Simulation summary

Ni2CoSb8 (No. 2)
functional: HSE06
calculated E_gap: 0.00 eV